First-principles data

- SnTi4GeC2 in P-6m2, #187: r²SCAN formation energy -0.84 eV per atom